{"formula": "HfNbV2O8", "sg": "P2", "case": "spins ferromagnetic", "xc": "HSE", "largest atomic spin magnetic moment [μ_B]": 1.479}
{"formula": "SnHfO3", "sg": "I4/m", "xc": "GGA-PBEsol", "calculated Eg (direct) [eV]": 1.474}